DFT results

* LuScSbBi (R3m): PET-OMAD-S (machine-learned potential) formation energy per atom -0.80 eV atom⁻¹